Simulation summary

1. amorphous mixed oxide of indium, gallium and zinc in the atomic proportions 3:1:2, O atom (bonded to 1 In and 2 Zn; 3.84 Å from the defect) at interstitial H (charge -1; as a hydroxyl; nearest metals Zn at 2.2 Å, In at 2.5 Å, In at 2.7 Å, Ga at 3.3 Å and Ga at 3.3 Å): HSE06 on r2SCAN geometries (remark: such values missed their lab check; a learned potential made the glass; the structure isn't a minimum in HSE06; it may ionize in a larger cell; metals trap two of the electrons, and in HSE06 such forms are almost never as stable as charge +1; includes a lasting rearrangement of the glass) nuclear quadrupole coupling constant C_Q of ¹⁷O 2.52 MHz
2. dissociative electron capture by BCl(OH)₂ in the gas phase giving BCl(OH) + OH⁻: PBE0-D3(BJ)//ωB97X-D3(BJ) (remark: not checked against measurements) thermochemical threshold Eth(0 K) 4.54 eV
3. Ni substituting for Si at the coincidence interface of Pnma NiSi(010) with two sheets of graphene, 4:21 surface-cell matching with a 12.6° twist, graphene strained in plane by 2.4% and 1%, one antisite per 1.13 nm²: rev-vdW-DF2 (remark: not checked against measurements; an idealized interface, with no sites tried inside the graphene) solute binding energy at the most stable site relative to a substitutional site in bulk NiSi, negative if bound -1.27 eV
4. hydroxylated m-HfO₂(-111) with terminal and bridging OH coverages of 2.3 and 2.3 nm⁻², O atom (in C9H17HfN2O3; bonded to 2 O) of the adsorbed product of the step O-Hf(C5H5)(NMe2)2* + O3 → O-Hf(NMe2)2(C5H5O3)* (earlier: HfCp(NMe2)3 binds at O-H and loses NMe2 as HNMe2), surface coverage 0.76 nm⁻²: r2SCAN ΔSCF on r2SCAN+rVV10 geometries (remark: its lab check passed, but had no case like this; the product may have lower forms) initial-state component of the O 1s binding energy shift with respect to the substrate line 3.34 eV
5. a-HfO₂/a-InGa₃Zn₂O₈ stack, O atom (bonded to 1 Ga at 1.90 Å and 2 Hf at 2.01 to 2.05 Å; 0.7 Å into the amorphous HfO2 from the interface) in a stack: HSE06 ΔSCF (remark: atoms' shifts narrowly missed their lab check; one small model of the interface; includes this model's interface dipole) O 1s core-electron binding energy shift (ΔCEBE), with the a-InGa₃Zn₂O₈ interior average set to zero 0.10 eV
6. Si, (Sb_Si + In_Si) complex, charge 0, atom: In with 3 Si at 2.50 Å and 1 Sb at 2.74 Å, part of the defect: PBEsol ΔSCF on r2SCAN geometries (remark: such values missed their lab check, which had only other elements; one k-point can split like atoms by about 0.3 eV) In 3d core-level shift with respect to In_Si in the -1 charge state 0.54 eV
7. clean Rh(111) surface, surface Rh atom (bonded to H and 9 Rh, and to Al of the adsorbate; 0.1 Å above the adsorbate-free surface's top heavy atom) beside reacted AlHMe2 (split into C2H6Al (on Rh) and H (on Rh)), surface coverage 1.01 nm⁻²: RPBE ΔSCF on r2SCAN+rVV10 geometries (remark: its lab check passed, but had no case like this; other products may be lower) Rh 3d5/2 XPS peak position on a Fermi-referenced binding-energy scale calibrated with one measured line 306.89 eV, Rh 3d5/2 CLS relative to the substrate component -0.33 eV
8. clean Mo(110) surface, reaction Mo(PhEt)2 → C16H19Mo* + H* (by C-H scission; Mo(PhEt)2 = bis(ethylbenzene)molybdenum) at a full inhibitor layer of aniline (bound by aniline → C6H6N* + ½ H2; 2.6 per nm²), 1.54 nm² slab cell, gas phase at 10 Pa: transition-state theory on r2SCAN+rVV10 (remark: not checked against measurements; a by-product's leaving isn't counted; a spectator ligand has slipped on or left its metal; a structure isn't fully relaxed; an unconfirmed saddle; other bonds change too; the inhibitors move aside, over an unknown barrier; with estimated vibrations) log10 of net reaction events per site per second at 150 °C, disregarding competing reactions -21.2, log10 of net reaction events per site per second at 250 °C, disregarding competing reactions -17.6, log10 of net reaction events per site per second at 350 °C, disregarding competing reactions -15.1
9. W(110) + 3.5 Cl nm⁻² (terrace), etch step *WO2 + *Cl → WO2Cl(g) (the W is an adatom, and takes Cl from the terrace), in-plane supercell area: 1.13 nm2: transition-state theory on rev-vdW-DF2//r2SCAN+rVV10 (remark: not checked against measurements; a higher saddle may lie on the way; the products lie above the transition state) base-10 logarithm of the rate constant over the barrier, in s⁻¹, at 25 °C -2.1, base-10 logarithm of the rate constant over the barrier, in s⁻¹, at 250 °C 4.4, base-10 logarithm of the rate constant over the barrier, in s⁻¹, at 600 °C 7.8
10. Si-O bond breaking by acid hydrolysis (H₃O⁺, aqueous) in the Si(OSiH₃)(OH)F-OSiH₃ cluster model of SiO₂, plus 3 explicit H2O, etchant conc. 1 M, proceeding associatively: LC-ωPBE-D3(BJ)/SMD//B3LYP-D4 (remark: this method missed its lab check; probably too high, as the hydronium must stay beside the bond) Gibbs energy of activation at 25 °C taken as the largest increase from the reactants or any preceding minimum 83.9 kJ mol⁻¹, log10(k_Eyring/s⁻¹) per bond at 25 °C with 1 mol/L etchant -1.9
11. trimethyl(pyrrolidino)silane adsorbed on dried amorphous SiO2, with strained, exposed Si and 1.4 free OH per nm², undissociated, 0.69 molecules/nm²: HSE06-D3//r2SCAN+rVV10 (remark: the same calculation in r2SCAN+rVV10 missed its lab check; one small patch, and a learned potential made the glass; the surface is metastable, as it has a lower form) adsorption energy (negative if bound) -1.92 eV
12. surface decomposition of C₂H₅* to CH₃CH* + H* on the Si termination of tetragonal-phase WSi₂(112): harmonic transition-state theory on RPBE//rev-vdW-DF2 (remark: the barrier may be too low, as DFT didn't follow the whole path) 200 °C forward rate constant, log10(k/s⁻¹) -5.4, 300 °C forward rate constant, log10(k/s⁻¹) -2.3, 400 °C forward rate constant, log10(k/s⁻¹) -0.1
13. ZnInGaO₄ in No. 160, W_Ga defect: DD-RSH-CAM (remark: a further charge may be stable) highest thermodynamically stable charge state 3 e, lower limit of the stable charge states 0.00 e
14. the gas-phase reaction [Ti(iPr)4]2 → 2 Ti(iPr)4: ωB97M(2)//PBE0-D3(BJ) (remark: not checked against measurements; the dimer is a loose pair) enthalpy change of dissociation at 298 K 21.4 kJ mol⁻¹
15. wurtzite Al0.67Sc0.33N with Ga on 25% of the cation sites, stress-free, one quasi-random Al20Sc16Ga12N48 cell, uniform polarization reversal through the layered hexagonal structure: DFT (PBEsol) (remark: the same calculation in r2SCAN+rVV10 missed its lab check; real films switch at far lower fields) forward-switching intrinsic Ec, from the steepest gradient of the energy–polarization path 12.9 MV/cm, intrinsic coercive field from the maximum slope of the switching path, backward 13.5 MV/cm
16. electron-induced dipolar dissociation of gaseous TiHF into F⁻ and TiH⁺: B2GP-PLYP-D3(BJ)//ωB97X-D3(BJ) (remark: not checked against measurements) thermochemical threshold Eth(0 K) 9.53 eV